{"formula": "WV4", "sg": "I4/m", "case": "+2% biaxial strain in the (001) plane, other dimensions held", "xc": "PBEsol", "density of states within about 0.2 eV of the Fermi level [states/eV per atom]": 1.454, "energy relative to the unstrained cell [meV/atom]": 15.79, "mean in-plane stress, positive in tension [GPa]": 9.033}
{"formula": "Pd4In", "sg": "Imma", "case": "on the lattice of Au4In", "xc": "r²SCAN-L", "density of states within about 0.2 eV of the Fermi level [states/eV per atom]": 0.921}